Simulation summary

rhombohedral Mg$_{2}$GdYNi$_{8}$ (R3m) by PBE+U => unit cell dimension a 4.954 Å, unit-cell parameter c 24.21 Å